formula, space group, method, E_f [eV/atom]
Mn3As2, P42/nmc, r2SCAN+rVV10, -0.39
K2BaSbH, P4/mmm, DFT-HSE06, -0.63
WTe, P63/m, r2SCAN+rVV10, -0.03
RbLaTiO4, P4/nmm, DFT-r2SCAN, -3.23